Computed values

DFT-r2SCAN run on SrLaPd2As2 [P-3m1], Na substituting for Sr, 1 in 4 finished: unit cell dimension a = 4.317 angstrom, c-axis lattice parameter = 8.526 angstrom, average of the 12 shortest interatomic distances from the doping site = 3.317 angstrom, atomic volume change ΔΩ/Ω0 = -0.679 %
DFT-r2SCAN run on potassium strontium antimonide (KSrSb) [P6_3/mmc, hexagonal], substitutional Ca on the K site (CaK), 1 in 16 finished: unit cell dimension a = 5.822 angstrom, c-axis lattice parameter = 7.193 angstrom, average of the 14 shortest interatomic distances from the doping site = 3.758 angstrom, atomic volume change ΔΩ/Ω0 = -0.318 %